DFT results

According to transition-state theory on optB88-vdW//r²SCAN+rVV10, the reaction C4H7O* + H2O → butanal + OH* at a full inhibitor layer of butanal (bound by butanal → C4H7O* + H*; 3.8 per nm²) on bare TiSi₂(001) in the C54 phase (lateral cell area 1.57 nm², under 10 Pa of gas) (remark: r2SCAN+rVV10 missed its lab check on layers' densities and losses; the loss may only thin the layer; the saddle covers only part of the step; the slab has a lower form) has a log10 of the net rate per site in s⁻¹ at 150 °C, ignoring competing reactions of -3.9, a log10 of the net rate per site in s⁻¹ at 250 °C, ignoring competing reactions of 0.3, a log10 of the net rate per site in s⁻¹ at 350 °C, ignoring competing reactions of 3.0 and a log10 of the net rate per site in s⁻¹ at 450 °C, ignoring competing reactions of 3.9.
At the HSE06-D3(BJ)//r²SCAN+rVV10 level, the reaction Ru(tmm)(CO)3 → Ru(tmm)(CO)2* + CO (Ru(tmm)(CO)3 = tricarbonyl(trimethylenemethane)ruthenium) at a full inhibitor layer of aniline (bound by aniline + OH* → C6H6N* + H2O; 4.3 per nm²), less one molecule per cell, on amorphous InGaZnO₄ with 6.9 OH/nm² (surface cell area 1.16 nm²) (remark: not checked against measurements; a higher saddle may lie on the way; one patch of a glass that a learned potential made; the slab has a lower form) shows a transition-state energy relative to the separated reactants of 2.56 eV, a transition-state energy relative to the adsorbed state of 3.27 eV and a ΔE_TS = E_TS(with inhibitor) − E_TS(without inhibitor), best site on each surface of 1.84 eV.
At the transition-state theory on rev-vdW-DF2//r²SCAN+rVV10 level, the reaction Ru(EtCp)2 → C14H17Ru* + H* (by C-H scission, on the surface's metal atoms; Ru(EtCp)2 = bis(ethylcyclopentadienyl)ruthenium) at a full inhibitor layer of 1-octanethiol (bound by OctSH → C8H17S* + ½ H2; 5.6 per nm²) on clean TiN(100) surface (lateral cell area 1.78 nm², under 10 Pa of gas) (remark: not checked against measurements; from a constrained structure, not a true saddle; its electronic state is in doubt; the final products' energy is unknown; with estimated vibrations) shows a log10 of the net rate per site in s⁻¹ at 150 °C, ignoring competing reactions of -81.5, a log10 of the net rate per site in s⁻¹ at 250 °C, ignoring competing reactions of -66.1 and a log10 of the net rate per site in s⁻¹ at 350 °C, ignoring competing reactions of -55.6.
According to transition-state theory on rev-vdW-DF2//r²SCAN+rVV10, the reaction MoO2Cl2 → MoO2Cl* + Cl* at a full inhibitor layer of (dimethylamino)trimethylsilane (bound by SiMe3(NMe2) + H* → SiC3H9* + C2H7N; 2.8 per nm²), less one molecule per cell, on hydroxylated wz-ZnO(0001) slab with a bridging OH surface density of 5.6 nm⁻² (lateral cell area 1.44 nm², under 10 Pa of gas) (remark: not checked against measurements; the polar slab has an unscreened field; the product can fall back, so it assumes a further step that takes 1 s; with estimated vibrations) has a log10 of the net rate per site in s⁻¹ at 250 °C, ignoring competing reactions of 3.3, a log10 of the net rate per site in s⁻¹ at 400 °C, ignoring competing reactions of 2.4 and a log10 of the net rate per site in s⁻¹ at 550 °C, ignoring competing reactions of -0.2.
According to optB88-vdW//r²SCAN+rVV10, the reaction Ru(EtCp)2 → C14H17Ru* + H* (by C-H scission; Ru(EtCp)2 = bis(ethylcyclopentadienyl)ruthenium) at a full inhibitor layer of butanethiol (bound by BuSH → C4H9S* + ½ H2; 6.1 per nm²), less one molecule per cell, on bare W(110) (1.48 nm² cell) (remark: not checked against measurements; the reference layer relaxed to a lower form) has an energy of the adsorbed products relative to the separated reactants of 0.33 eV.
According to transition-state theory on optB88-vdW//r²SCAN+rVV10, the reaction Si(NCO)4 → Si(NCO)3* + NCO* at a full inhibitor layer of butanethiol (bound by BuSH → C4H9S* + ½ H2; 6.1 per nm²), less one molecule per cell, on bare Cu(111) (1.48 nm² cell, gas at 10 Pa) (remark: not checked against measurements; a higher saddle may lie on the way; from a constrained structure, not a true saddle; the product can fall back, so it assumes a further step that takes 1 s; with estimated vibrations) has a log10 of the net rate per site in s⁻¹ at 150 °C, ignoring competing reactions of -29.3, a log10 of the net rate per site in s⁻¹ at 250 °C, ignoring competing reactions of -26.5 and a log10 of the net rate per site in s⁻¹ at 350 °C, ignoring competing reactions of -24.5.
According to HSE06-D3(BJ)//r²SCAN+rVV10, bis(ethylcyclopentadienyl)ruthenium adsorbed on a full inhibitor layer of aniline (bound by aniline → C6H6N* + H*; 1.4 per nm²), less one molecule per cell, on SiO₂ (amorphous, dried, strained exposed Si, 1.4 free OH/nm²) (surface cell area 1.45 nm²) (remark: not checked against measurements; crowded by its periodic images; one patch of a glass that a learned potential made; the slab has a lower form) has an energy change on adsorption of the intact molecule (negative if bound) of -1.24 eV.
According to r²SCAN+rVV10, the reaction Hf(MeCp)2Me2 → Hf(MeCp)2Me* + Me* (Hf(MeCp)2Me2 = dimethylbis(methylcyclopentadienyl)hafnium) on amorphous MoO₃ with 4.1 OH/nm² (model of the native oxide on Mo) (surface cell area 1.46 nm²) (remark: not checked against measurements; one patch of a glass that a learned potential made) has an energy of the adsorbed products relative to the separated reactants of -1.79 eV.
At the transition-state theory on rev-vdW-DF2//r²SCAN+rVV10 level, bis(hexafluoroacetylacetonato)copper adsorbed on a-Si₃N₄ slab terminated by NH₂ (4.3 nm⁻²) and NH (4.3 nm⁻²) (lateral cell area 2.33 nm², under 10 Pa of gas) (remark: not checked against measurements; a lower, reacted state exists; one patch of a glass that a learned potential made; the slab has a lower form) shows a log10 θ_eq of the intact molecule at 250 °C, neglecting reactions of -2.9.
According to HSE06-D3(BJ)//r²SCAN+rVV10, the reaction MoOCl4 → MoOCl3* + Cl* on aminated monoclinic HfO₂(001) surface with 3.8 NH₂ and 3.8 OH groups per nm² (all in bridging sites) (surface cell area 1.06 nm²) (remark: r2SCAN+rVV10 missed its lab check on barriers; the saddle may be that of another motion; the slab has a lower form) has a transition-state energy relative to the adsorbed state of 0.10 eV and a transition-state energy relative to the separated reactants of -1.44 eV.
According to rev-vdW-DF2//r²SCAN+rVV10, the reaction [C4H9S]* + Hf(MeCp)2Me2 → Me* + [C4H9S]Hf(MeCp)2Me (Hf(MeCp)2Me2 = dimethylbis(methylcyclopentadienyl)hafnium) at a full inhibitor layer of butanethiol (bound by BuSH → C4H9S* + ½ H2; 5.7 per nm²) on bare Ru(0001) surface (surface cell area 1.57 nm²) (remark: not checked against measurements; a structure isn't fully relaxed; an inhibitor lifts off the surface, over an unknown barrier; from a constrained structure, not a true saddle) has a transition-state energy relative to the separated reactants of 3.34 eV and a transition-state energy relative to the adsorbed state of 3.86 eV.
According to HSE06-D3(BJ)//r²SCAN+rVV10, the reaction Ge-H* + RuCp2 → Ge-Ru(C5H5)* + CpH (RuCp2 = bis(cyclopentadienyl)ruthenium) on Si₀.₅Ge₀.₅(100)-(2×1) slab with one H adsorbed on each atom of the surface dimers (surface cell area 1.22 nm²) (remark: not checked against measurements; one random arrangement of the alloy) has an energy of the adsorbed products relative to the separated reactants of 1.06 eV, a net reaction energy with reactants and products at infinite separation of 1.83 eV and a desorption energy of the gaseous by-product of 0.77 eV.
According to HSE06-D3(BJ)//r²SCAN+rVV10, the reaction Mo(NtBu)2(NMe2)* + H2 → MoH(NtBu)2* + HNMe2 on hydroxylated monoclinic ZrO2(-111), with 4.5 bridging OH per nm², carrying the product of O-H* + Mo(NtBu)2(NMe2)2 → O-Mo(NtBu)2(NMe2)* + HNMe2 (surface cell area 1.33 nm²) (remark: not checked against measurements) has a transition-state energy relative to the adsorbed state of 1.73 eV, a transition-state energy relative to the separated reactants of 1.61 eV, an energy of the adsorbed products relative to the separated reactants of -0.20 eV, a net reaction energy with reactants and products at infinite separation of 0.74 eV and a desorption energy of the gaseous by-product of 0.94 eV.
At the r²SCAN+rVV10 level, the reaction O-H* + Ru(PhEt)(Et-chd) → O-Ru(PhEt)(Et-chd·H)* (Ru(PhEt)(Et-chd) = (1-ethyl-1,4-cyclohexadiene)(ethylbenzene)ruthenium) on OH-terminated 4H-SiC(0001) (one OH per surface Si atom) (surface cell area 0.98 nm²) (remark: this method missed its lab check on barriers; a lower path may exist; crowded by its periodic images; on the hexagonally stacked one of this polytype's two terraces) shows a transition-state energy relative to the adsorbed state of 2.01 eV and a transition-state energy relative to the separated reactants of 1.11 eV.
According to r²SCAN+rVV10, the reaction [C4H9S]* + MoCl5 → Cl* + [C4H9S]MoCl4 at a full inhibitor layer of butanethiol (bound by BuSH + OH* → C4H9S* + H2O; 3.1 per nm²), less one molecule per cell, on amorphous Ta₂O₅ with 4.7 OH/nm² (surface cell area 1.27 nm²) (remark: one patch of a glass that a learned potential made; the slab has a lower form) has a net Bader charge of the reacting Ta atom at the TS of 2.90 e, a net Bader charge of the reacting S atom at the TS of -0.42 e, a net Bader charge of the reacting Mo atom at the TS of 1.95 e and a net Bader charge of the reacting Cl atom at the TS of -0.62 e.
At the optB88-vdW//r²SCAN+rVV10 level, the reaction C4H7O* + H2 → C4H8O + H* at a full inhibitor layer of butanoic acid (bound by nPrCOOH → C4H7O* + O* + ½ H2; 3.9 per nm²) on bare Mo(110) surface (surface cell area 1.54 nm²) (remark: r2SCAN+rVV10 missed its lab check on layers' densities and losses) shows an energy of the adsorbed products relative to the separated reactants of -0.22 eV, a net reaction energy with reactants and products at infinite separation of 1.37 eV, a reaction energy from the separated reactants to the separated products, with the surface annealed of 1.17 eV and a desorption energy of the gaseous by-product of 1.59 eV.
At the r²SCAN+rVV10 level, the reaction Ru(tmm)(CO)3 → C7H5O3Ru* + H* (by C-H scission; Ru(tmm)(CO)3 = tricarbonyl(trimethylenemethane)ruthenium) at a full inhibitor layer of acetic acid (bound by AcOH → C2H3O2* + ½ H2; 7.2 per nm²), less one molecule per cell, on bare Pt(111) surface (surface cell area 1.67 nm²) (remark: not checked against measurements; the top may be a constrained point on the way into the layer) shows a transition-state energy relative to the separated reactants of 1.68 eV and a ΔE_TS = E_TS(with inhibitor) − E_TS(without inhibitor), best site on each surface of 4.71 eV.
At the transition-state theory on rev-vdW-DF2//r²SCAN+rVV10 level, the reaction Ru(tmm)(CO)3 → Ru(tmm)(CO)2* + CO (Ru(tmm)(CO)3 = tricarbonyl(trimethylenemethane)ruthenium) at a full inhibitor layer of (dimethylamino)trimethylsilane (bound by SiMe3(NMe2) + H* → SiC3H9* + C2H7N; 2.3 per nm²), less one molecule per cell, on hydroxylated rutile SnO2(110), with 4.7 terminal OH and 4.7 bridging OH per nm² (1.29 nm² cell, gas at 10 Pa) (remark: not checked against measurements; an unconfirmed saddle; sensitive to the slab's thickness; with estimated vibrations) shows an Arrhenius E_a of the reaction from the adsorbed state at 250 °C of 1.73 eV, a common logarithm of the forward reaction rate coefficient (per second, from the adsorbed state) at 250 °C of -2.8, a log10 of the reverse rate constant in s⁻¹ at 250 °C of 10.4 and a decadic logarithm of the reaction probability per incident molecule at 250 °C of -15.8.
According to transition-state theory on optB88-vdW//r²SCAN+rVV10, MoO2Cl2 adsorbed on a full inhibitor layer of butylphosphonic acid (bound by BuPO3H2 → PC4H10O3* + H*; 2.8 per nm²) on wurtzite CoO(0001) with 5.7 bridging OH per nm² (a model of native cobalt oxide) (surface cell area 1.40 nm²) (remark: not checked against measurements; this method nearly closes the oxide's gap; with estimated vibrations) has an Arrhenius activation energy for molecular desorption (400 °C) of 1.25 eV, a common logarithm of k_des in s⁻¹ for the molecularly adsorbed species leaving intact at 250 °C of 6.9, a common logarithm of k_des in s⁻¹ for the molecularly adsorbed species leaving intact at 400 °C of 9.6 and a common logarithm of k_des in s⁻¹ for the molecularly adsorbed species leaving intact at 550 °C of 11.3.
At the transition-state theory on r²SCAN+rVV10 level, the reaction O-[C3H9Si]* + Hf(NMe2)4 → O-Hf(NMe2)3* + [C3H9Si]NMe2 (Hf(NMe2)4 = tetrakis(dimethylamido)hafnium) at a full inhibitor layer of (dimethylamino)trimethylsilane (bound by SiMe3(NMe2) + H* → SiC3H9* + C2H7N; 3.4 per nm²) on Si(100)-(2×1), with one OH and one H on each dimer, and every OH on the same side of the row (1.18 nm² cell, gas at 10 Pa) (remark: not checked against measurements; from a constrained structure, not a true saddle; with estimated vibrations) shows an Arrhenius E_a of the reaction from the adsorbed state at 250 °C of 4.36 eV, a common logarithm of the forward reaction rate coefficient (per second, from the adsorbed state) at 250 °C of -32.1 and a decadic logarithm of the reaction probability per incident molecule at 250 °C of -46.6.
According to transition-state theory on optB88-vdW//r²SCAN+rVV10, tricarbonyl(trimethylenemethane)ruthenium adsorbed on a full inhibitor layer of aniline (bound by aniline → aniline*; 0.9 per nm²) on amorphous Al₂O₃ with a surface F density of 7.2 nm⁻² (lateral cell area 1.11 nm², under 10 Pa of gas) (remark: not checked against measurements; one patch of a glass that a learned potential made; the slab has a lower form; with estimated vibrations) has a log10 θ_eq of the intact molecule at 250 °C, neglecting reactions of -6.0.
At the transition-state theory on rev-vdW-DF2//r²SCAN+rVV10 level, the reaction [C4H9S]* + MoO2Cl2 → Cl* + [C4H9S]MoO2Cl at a full inhibitor layer of butanethiol (bound by BuSH → C4H9S* + ½ H2; 5.7 per nm²) on bare Ir(111) surface (lateral cell area 1.59 nm², under 10 Pa of gas) (remark: not checked against measurements; from a constrained structure, not a true saddle; the top may be a constrained point on the way into the layer; with estimated vibrations) shows an Arrhenius E_a of the reaction from the adsorbed state at 400 °C of 2.57 eV, a common logarithm of the forward reaction rate coefficient (per second, from the adsorbed state) at 400 °C of -7.1 and a decadic logarithm of the reaction probability per incident molecule at 400 °C of -20.8.
According to rev-vdW-DF2//r²SCAN+rVV10, H2 adsorbed on Cu2O(100) with 5.6 bridging OH per nm² (a model of copper's native oxide), carrying the product of MoCp2H2 → MoH(C5H5)2* + H* (surface cell area 1.43 nm²) (remark: not checked against measurements) has an energy change on adsorption of the intact molecule (negative if bound) of -0.08 eV.
According to rev-vdW-DF2//r²SCAN+rVV10, the reaction Co(CO)3(NO) → O* + C3CoNO3* on bare Co(0001) (0.84 nm² cell) (remark: not checked against measurements) has a reaction energy to the adsorbed products relative to the separated reactants (annealed surface) of -4.33 eV.
According to r²SCAN+rVV10, the reaction O-H* + Mo(NtBu)2(NMe2)2 → O-Mo(NtBu)(NHtBu)(NMe2)2* (Mo(NtBu)2(NMe2)2 = bis(tert-butylimido)bis(dimethylamido)molybdenum) on disordered RuO2 layer on Ru(0001), with 3.8 OH per nm² (a model of ruthenium's native oxide) (1.57 nm² cell) (remark: a structure isn't fully relaxed; its electronic state is in doubt; one patch of a glass that a learned potential made) has a net Bader charge of the reacting H atom at the TS of 0.55 e, a net Bader charge of the reacting Mo atom at the TS of 2.34 e and a net Bader charge of the reacting N atom at the TS of -1.16 e.